As in place of one Si atom 2.5 Å below the Si-terminated tetragonal MoSi2(112) surface | rev-vdW-DF2 | height h of As above the top atoms of the bare surface: -2.43 Å | off-center displacement of As: 0.05 Å | minimum As–Mo interatomic distance: 2.59 Å | minimum As–Si interatomic distance: 2.64 Å | net Bader charge of As: -0.43 e | max. host atom displacement: 0.26 Å
stepped Ru(10-15) with one Ru atom at a depth of 3.9 Å replaced by As | rev-vdW-DF2 | height h of As above the top atoms of the bare surface: -3.87 Å | off-center displacement of As: 0.02 Å | minimum As–Ru interatomic distance: 2.66 Å | net Bader charge of As: -0.04 e | max. host atom displacement: 0.07 Å
As in place of one Si atom 3.0 Å below the Si-terminated NiSi2(111) surface | rev-vdW-DF2 | height h of As above the top atoms of the bare surface: -3.00 Å | off-center displacement of As: 0.04 Å | minimum As–Ni interatomic distance: 2.40 Å | minimum As–Si interatomic distance: 2.78 Å | net Bader charge of As: -0.04 e | max. host atom displacement: 0.12 Å
As in place of one Ir atom 2.2 Å below the stepped Ir(211) surface | rev-vdW-DF2 | height h of As above the top atoms of the bare surface: -2.26 Å | off-center displacement of As: 0.02 Å | minimum As–Ir interatomic distance: 2.58 Å | net Bader charge of As: 0.46 e | max. host atom displacement: 0.07 Å
one arsenic atom incorporated on the nickel sublattice of NiSi at 3.3 Å below the Ni/Si-terminated (010) face, lattice parameters b < a < c | rev-vdW-DF2 | height h of As above the top atoms of the bare surface: -3.18 Å | off-center displacement of As: 0.25 Å | minimum As–Si interatomic distance: 2.43 Å | minimum As–Ni interatomic distance: 2.58 Å | net Bader charge of As: -0.53 e | max. host atom displacement: 0.39 Å
substitutional As at the Ir site 0.3 Å below the Al/Ir-terminated IrAl(110) surface, arsenic relaxes away from the ideal site | rev-vdW-DF2 | height h of As above the top atoms of the bare surface: 1.45 Å | off-center displacement of As: 2.10 Å | minimum As–Ir interatomic distance: 2.42 Å | minimum As–Al interatomic distance: 2.65 Å | net Bader charge of As: -0.56 e | max. host atom displacement: 0.16 Å
substitutional As on one Al site 1.1 Å below the Al-terminated Al3Ta(110) surface | rev-vdW-DF2 | height h of As above the top atoms of the bare surface: -0.93 Å | off-center displacement of As: 0.12 Å | minimum As–Ta interatomic distance: 2.66 Å | minimum As–Al interatomic distance: 2.77 Å | net Bader charge of As: -1.25 e | max. host atom displacement: 0.08 Å
substitutional As at a site 3.7 Å below the Cu(110) surface | rev-vdW-DF2 | height h of As above the top atoms of the bare surface: -3.71 Å | off-center displacement of As: 0.03 Å | minimum As–Cu interatomic distance: 2.57 Å | net Bader charge of As: -0.23 e | max. host atom displacement: 0.14 Å